Task: estimate the DFT-r2SCAN result for SrCa2Fe6As6 in C2/m.
Answer: net magnetic moment 0.00 μB/atom